Simulation summary

| Compound | Case | Method | Remark | Log10 of the equilibrium fractional coverage by the intact molecule, ignoring reactions (250 °C) |
|---|---|---|---|---|
| amorphous Al2O3 surface with an OH density of 7.2 nm⁻² | HfCl4 adsorbed on a full inhibitor layer of acetylacetone (enol) (bound by Hacac + OH* → C5H7O2* + H2O; 3.6 per nm²), at a gas pressure of 10 Pa, in a 1.11 nm² simulation cell | transition-state theory on optB88-vdW//r2SCAN+rVV10 | not checked against measurements; one patch of a glass that a learned potential made; the slab has a lower form; with estimated vibrations | 0.0 |
| amorphous HfO2 with 6.7 OH per nm², carrying the product of MoCl5 → MoCl4* + Cl* | H2 adsorbed, 1.19 nm² cell, gas at 10 Pa | transition-state theory on HSE06-D3(BJ)//r2SCAN+rVV10 | not checked against measurements; one patch of a glass that a learned potential made | -8.1 |